Computed values

According to r2SCAN, the Sb PKA in antimony tritelluride (Sb2Te3) (Bi2Te3-type, 6 Te nearest neighbours, 140 atoms, 0 K, lattice fixed at r2SCAN+rVV10, PKA launched about 3° off [000-1], 49° away from a bonded neighbour, passing 2.3 Å from the Sb atom lying 4.0 Å ahead, one run with an 5.76 eV PKA) (remark: not checked against measurements) has a maximum potential energy along the trajectory relative to the perfect crystal of 4.82 eV.
According to PBEsol on r2SCAN geometries, the N PKA in boron nitride (BN) (F-43m) (PKA coordinated by 4 B, 184-atom supercell, 0 K, recoil about 3° off [110] and 33° from the direction to a bonded neighbor, impact parameter 0.1 Å with the N atom 2.5 Å ahead, single trajectory, PKA energy 29.7 eV) (remark: not checked against measurements) has a maximum potential energy along the trajectory relative to the perfect crystal of 22.92 eV.